We ran ωB97M-V/SMD//B3LYP-D4 on the aqueous oxidation of the Ge-Si bond of GeH(OH)2-SiH3 (a cluster model of SiGe) by H2SO5 (3 further explicit waters, etchant at 1 mol/L, its parts already together, multistep oxidation) (remark: this method missed its lab check; ωB97M-V's barriers for Ge and SiGe are far above those from measured etch rates) and found that its gas-phase electronic contribution to ΔG‡ at 25 °C is -13.3 kJ mol⁻¹, its solvation contribution to the Gibbs free energy of activation (implicit solvent, 25 °C) is 34.9 kJ mol⁻¹, its zero-point correction to the Gibbs free energy barrier at 25 °C is -0.5 kJ mol⁻¹, its thermal enthalpy contribution to the Gibbs free energy of activation at 25 °C is -2.3 kJ mol⁻¹ and its entropic barrier −TΔS‡ at 25 °C is 58.7 kJ mol⁻¹. We ran PBE0-D3(BJ)//ωB97X-D3(BJ) on the abstraction reaction SiH$_2$I$_2$ + F → SiHI$_2$ + HF in the gas phase and found that its enthalpy of reaction at 298 K is -204.6 kJ mol⁻¹. When surface SiH$_3$N(CH$_3$)$_2$ splitting into N(CH$_3$)$_2$ and SiH$_3$, all adsorbed, on Ni/Si-terminated NiSi(111) precovered with 1.7 CH$_2$CHCH$_2$ per nm² (A = 1.16 nm²) is calculated with rev-vdW-DF2 (remark: this method missed its lab check on clean surfaces' barriers; an adsorbed state may be short-lived), the transition-state energy relative to the adsorbed reactant is 0.20 eV. We ran PBEsol on HSE06 geometries on the nitrogen-fluorine pair (NO–FO) in cubic Y$_2$O$_3$ (Ia-3) (charge -1, spin 1/2, about C1 symmetry, nucleus: Y with 5 O at 2.22 to 2.35 Å and 1 F at 2.43 Å, 4.02 Å from the atom with the most spin) (remark: this charge is never the stable one) and found that its Voronoi atomic spin population ρ is 0.120 electrons. When Ag on Zn's site next to N on O's site in wurtzite ZnO (P63mc) (charge 0, spin 1, about C1 symmetry, nucleus: Zn with 3 O at 1.95 to 1.98 Å and 1 N at 1.98 Å, 1.98 Å from the atom with the most spin) is calculated with HSE06 (remark: the ground state is unsure; the isotropic part lacks core polarization), the ⁶⁷Zn Fermi contact parameter a is -10.9 MHz and the axial hyperfine parameter b(⁶⁷Zn) (where A∥ = a + 2b) is 2.11 MHz. When the second intermediate in the aqueous cleavage of the Si-C bond of SiF3-CH=CH2 (a cluster model of a low-k film, as made or after a plasma) by water (3 further explicit waters, in pure water, associative path; at this point: adduct) is calculated with ωB97M-V/SMD//B3LYP-D4, the Si-C WBO (bond to leaving group) is 0.75, the IAO partial charge of the central Si is 1.90 e, the charge of the departing C atom in the intrinsic atomic orbital basis is -0.62 e and the Wiberg bond index of the newly formed Si–O bond is 0.65. We ran rev-vdW-DF2 on I-precovered (5.9 atoms/nm²), Si-terminated C54-TiSi$_2$(111) with adsorbed SiCl$_4$ (A = 1.36 nm²) (remark: the layer has a lower arrangement that the search missed) and found that its d$_{max}$(Cl-Si) within the adsorbate is 2.04 angstrom. When an unsupported (101) slab of rutile SnO$_2$ (space group P42/mnm) containing 3 cation layers (no adsorbates) is calculated with PBEsol on r²SCAN+rVV10 geometries (remark: not checked against measurements), the surface energy γ (mean of both faces) is 1.57 J m-2, the ΔE vs. bulk rutile (P42/mnm) is 888.6 meV per cation and the abs(E$_{vac}$(top face) − E$_{vac}$(bottom face)) is 0.00 eV. When the etch step *OH + *OH → *O + H2O(g) (H2O forming from OH and a neighbouring OH; once the site has reacted with 2 HBr) on clean α-Al$_2$O$_3$(1-102) surface (in-plane cell area of 1.22 nm²) is calculated with rev-vdW-DF2//r²SCAN+rVV10 (remark: not checked against measurements; other bonds change too; the initial surface may have a lower form), the reaction energy (to the separated products, at the best site found) is 2.68 eV. When silver substituting for germanium (AgGe) in rutile GeO$_2$ (P4$_2$/mnm) (net magnetization 0 μB (q = +1), 1 μB (q = 0), metastable geometry for q = +1) is calculated with DD-r²SCAN, the E(+1/0) - E$_{VBM}$ is 1.19 eV and the donor ionization energy (+1/0) is 3.81 eV. We ran r²SCAN on AlAs (F-43m) (stretched along [221], otherwise unconstrained) and found that its strain energy at 15% tensile strain is 164.5 meV/atom, its strain energy at 17.5% tensile strain is 212.6 meV/atom, its strain energy at 20% tensile strain is 262.4 meV/atom and its strain energy at 22.5% tensile strain is 311.7 meV/atom. We ran ωB97M-V//r²SCAN+rVV10 on the reaction La(OH)* + F* + H2O(g) → La(OH)2* + HF(g) at a top La atom (originally bonded to 9 F) on LaF3(0001) (1.33 nm² cell) (remark: not checked against measurements) and found that its energy of reaction for ligand uptake is 0.57 eV.